## zinc-blende Si₀.₅Ge₀.₅, V_Si–C_Si pair, an ordered alloy, charge -1, Cs symmetry
HSE06 at r2SCAN's lattice results
remark: the ground state's spin is unsure; the cell may be too small
average distance between the defect C and its 4 neighbouring Ge atoms in a supercell of 64 lattice sites sampled at a single k-point: 2.091 Å